DFT results

With HISS, we obtain for O vacancy in the vicinity of the a-Al2O3/a-HfO2 interface (0.9 Å into the amorphous HfO2 from interface 1, total charge +1, reaction: H in the O vacancy → the vacancy + H on a nearby anion) (remark: one path at one site in one model; an end point may not be fully relaxed; not checked against measurements) an activation energy of the forward reaction of 2.69 eV, an ETS − EFS of 0.48 eV and an energy difference between final and initial states, E_f − Ei of 2.21 eV. Calculations on a regular O atom near the interface of amorphous HfO2 on amorphous InGa3Zn2O8 (4.0 Å into the amorphous InGa3Zn2O8 from interface 2, total charge +1, reaction: O-H → H on another O, sought towards the channel's middle) with HSE (remark: one path at one site in one model; not checked against measurements) yield an activation energy of the forward reaction of 1.16 eV. With HSE, we obtain for near-interface N vacancy in Al2O3/Al0.25Ga0.75N(0001) (6.1 Å into the Al0.25Ga0.75N from interface 2, the N face, (000-1), of Al0.25Ga0.75N against Al2O3, total charge +2, reaction: H in the N vacancy → the vacancy + H on a nearby anion) (remark: one path at one site in one model; not checked against measurements) an activation energy of the forward reaction of 2.27 eV. Calculations on a regular O atom near the interface of amorphous Al2O3 on β-Ga2O3(-201) (2.6 Å into the amorphous Al2O3 from interface 2, total charge +1, reaction: O-H → H on another O, sought towards the channel's middle) with HSE (remark: one path at one site in one model; not checked against measurements) yield an activation energy of the forward reaction of 0.20 eV. With HISS, we obtain for O vacancy in the vicinity of the a-SiO2/a-HfO2 interface (5.4 Å into the amorphous SiO2 from interface 1, total charge +1, reaction: Si-H-Si → Si-Si + H on a nearby anion) (remark: one path at one site in one model; not checked against measurements) an activation energy of the forward reaction of 2.30 eV, an ETS − EFS of 2.45 eV and an energy difference between final and initial states, E_f − Ei of -0.15 eV. With HISS, we obtain for a Si dangling bond (backed by three Si, a model of the Pb1 centre) near the interface of Si4O5N2 on Si(001) (1.0 Å into the Si from interface 2, total charge +1, reaction: Si-H + H on an anion → bare Si + H2) (remark: one path at one site in one model; the H2 is bound to the site; the same calculation in HSE06 missed its lab check) an activation energy of the forward reaction of 0.62 eV, an ETS − EFS of 0.12 eV and an energy difference between final and initial states, E_f − Ei of 0.50 eV. Calculations on an O dangling bond (backed by one Si) near the interface of SiO2 on Si(001) (model 2) (3.4 Å into the amorphous SiO2 from interface 2, total charge 0, reaction: O-H → bare O + H in a nearby bond) with RPBE (remark: one path at one site in one model; an end point may not be fully relaxed; not checked against measurements) yield an activation energy of the forward reaction of 3.57 eV, an ETS − EFS of 0.54 eV and an energy difference between final and initial states, E_f − Ei of 3.03 eV. With r²SCAN, we obtain for normal O site near the interface of an amorphous HfO2 film on amorphous InGaZnO4 (2.0 Å into the amorphous InGaZnO4 from interface 2, total charge +1, reaction: O-H → H on another O, sought towards the channel's middle) (remark: one path at one site in one model; may include a change elsewhere in the stack; more than one step, with one saddle converged; not checked against measurements) an activation energy of the forward reaction of 0.92 eV and an ETS − EFS of 1.36 eV. Calculations on O vacancy in the vicinity of the a-InGaZn4O7/a-Al2O3 interface (2.1 Å into the amorphous Al2O3 from interface 2, total charge +1, reaction: H in the O vacancy → the vacancy + H on a nearby anion) with HISS (remark: one path at one site in one model; the reactants have a lower arrangement; not checked against measurements) yield an activation energy of the forward reaction of 1.44 eV and an energy difference between final and initial states, E_f − Ei of 0.14 eV. Calculations on a Si dangling bond with two C back-bonds and one N back-bond near the nitridated SiO₂/4H-SiC(11-20) interface (0.6 Å into the 4H-SiC from interface 2, total charge 0, reaction: Si-H + H′2 → Si-H′ + HH′) with HISS (remark: one path at one site in one model; the same calculation in HSE06 missed its lab check) yield an activation energy of the forward reaction of 2.30 eV, an ETS − EFS of 2.80 eV and an energy difference between final and initial states, E_f − Ei of -0.49 eV. Calculations on a regular silicon–oxygen bond near the interface of amorphous SiO2 deposited on amorphous InGaZnO4 (model 2) (0.8 Å into the amorphous SiO2 from interface 2, total charge 0, reaction: Si-O + H2O → Si-OH + H-O) with HSE (remark: one path at one site in one model; an end point may not be fully relaxed; more than one step, with one saddle converged; not checked against measurements) yield an activation energy of the forward reaction of 1.14 eV. With HSE, we obtain for an O vacancy near the interface of Al2O3 on GaN(0001) (0.8 Å into the amorphous Al2O3 from interface 1, the Ga face, (0001), of GaN against Al2O3, total charge +2, reaction: H in the O vacancy + H on a nearby anion → the vacancy + H2) (remark: one path at one site in one model; not checked against measurements) an activation energy of the forward reaction of 1.69 eV, an ETS − EFS of 0.52 eV and an energy difference between final and initial states, E_f − Ei of 1.17 eV. Calculations on a Si dangling bond (backed by three Si, a centre of the Pb family) near the interface of Si2N2O on Si(001) (0.8 Å into the Si from interface 1, total charge 0, reaction: Si-H + H2O → Si-OH + H2) with r2SCAN+rVV10 (remark: one path at one site in one model; the bonds that change differ from those named; not checked against measurements) yield an activation energy of the forward reaction of 2.05 eV, an ETS − EFS of 2.29 eV and an energy difference between final and initial states, E_f − Ei of -0.24 eV. Calculations on normal O site near the interface of an amorphous HfO2 film on amorphous In2O3 (5.4 Å into the amorphous HfO2 from interface 1, total charge +1, reaction: O-H → H on another O, sought towards the channel's middle) with r²SCAN (remark: one path at one site in one model; not checked against measurements) yield an activation energy of the forward reaction of 0.43 eV, an ETS − EFS of 0.78 eV and an energy difference between final and initial states, E_f − Ei of -0.35 eV. Calculations on a Si dangling bond back-bonded to three O atoms near the interface of SiO2 on Si0.75Ge0.25(001) strained to Si (3.6 Å into the amorphous SiO2 from interface 2, total charge 0, reaction: Si• + HF → Si-F + H) with LC-ωPBE (remark: one path at one site in one model; the released atom ends up bonded, not free; not checked against measurements) yield an activation energy of the forward reaction of 1.08 eV. Calculations on an N dangling bond (backed by two Si and one Ga) near the interface of Si3N4 on the polar faces of GaN (1.3 Å into the amorphous Si3N4 from interface 1, the Ga face, (0001), of GaN against Si3N4, total charge 0, reaction: N• + H2 → N-H + H) with r2SCAN+rVV10 (remark: one path at one site in one model; the start was held apart, and is no minimum; the H2 is bound to the site; the released atom ends up bonded, not free; a doubtful saddle; no saddle lies above both ends; not checked against measurements) yield an activation energy of the forward reaction of 0.00 eV. Calculations on a near-interface Ge dangling bond with two Si and one Ge back-bonds at SiO2 on strain-relaxed Si0.5Ge0.5(001) (0.5 Å into the Si0.5Ge0.5 from interface 2, total charge 0, reaction: Ge• + H2 → Ge-H + H) with HSE (remark: one path at one site in one model; the released atom ends up bonded, not free; the reactants have a lower arrangement; this method missed its lab check) yield an activation energy of the forward reaction of 0.32 eV and an energy difference between final and initial states, E_f − Ei of -0.69 eV. With HISS, we obtain for O vacancy in the vicinity of the a-In3GaZn2O8/a-Al2O3 interface (0.6 Å into the amorphous In3GaZn2O8 from interface 2, total charge +2, reaction: H in the O vacancy + H on a nearby anion → the vacancy + H2) (remark: one path at one site in one model; the reactants have a lower arrangement; not checked against measurements) an activation energy of the forward reaction of 1.30 eV. Calculations on a regular Hf-O bond near the interface of HfO2 on Si(001) (1.7 Å into the amorphous HfO2 from interface 1, the upper (001) face of Si against HfO2, total charge 0, reaction: among the atoms of Hf-O + H2, a step that breaks Si-O and H-H and forms Si-H, O-Hf and O-H) with r²SCAN (remark: one path at one site in one model; a more direct path may be much lower; an end point may not be fully relaxed; more than one step, with one saddle converged; the path dips below its start; not checked against measurements) yield an activation energy of the forward reaction of 2.33 eV. Calculations on a Si dangling bond (backed by three Si) near the interface of Al2O3 on Si(001) (0.5 Å into the Si from interface 2, the lower (001) face of Si against Al2O3, total charge +1, reaction: Si-H + H in a bond of the channel → bare Si + H2) with r²SCAN (remark: one path at one site in one model; the same calculation in HSE06 missed its lab check) yield an activation energy of the forward reaction of 0.83 eV, an ETS − EFS of 0.52 eV and an energy difference between final and initial states, E_f − Ei of 0.31 eV. Calculations on a regular Ga-O bond near the interface of Al2O3 on Ga-terminated GaAs(001) (0.6 Å into the amorphous Al2O3 from interface 1, the upper cation-terminated (001) face of GaAs against Al2O3, total charge 0, reaction: Ga-O + H2 → Ga-H + H-O) with HISS (remark: one path at one site in one model; not checked against measurements) yield an activation energy of the forward reaction of 0.95 eV, an ETS − EFS of 0.60 eV and an energy difference between final and initial states, E_f − Ei of 0.35 eV. With HSE, we obtain for an O vacancy close to the interface of a HfO2/SiO2 gate stack on Si0.75Ge0.25(001) biaxially strained to match Si (0.3 Å into the Si0.75Ge0.25 from interface 1, the upper (001) face of Si0.75Ge0.25 against SiO2, total charge 0, reaction: Si-Si + NH3 → Si-NH2 + H-Si) (remark: one path at one site in one model; not checked against measurements) an activation energy of the forward reaction of 3.82 eV, an ETS − EFS of 1.36 eV and an energy difference between final and initial states, E_f − Ei of 2.46 eV. With HISS, we obtain for a regular O atom near the interface of amorphous Al2O3 on amorphous InGaZnO4 (5.1 Å into the amorphous Al2O3 from interface 2, total charge +1, reaction: O-H → H on another O, sought towards the channel's middle) (remark: one path at one site in one model; not checked against measurements) an activation energy of the forward reaction of 0.19 eV, an ETS − EFS of 1.20 eV and an energy difference between final and initial states, E_f − Ei of -1.02 eV. Calculations on three-coordinated Ge defect (2 × Ge, 1 × O neighbors) near the interface of Ge(001) with GeO2 (0.9 Å into the Ge from interface 1, total charge 0, reaction: Ge-H → bare Ge + H in a nearby bond) with r²SCAN (remark: one path at one site in one model; more than one step, with one saddle converged; not checked against measurements) yield an activation energy of the forward reaction of 1.91 eV and an ETS − EFS of 0.65 eV.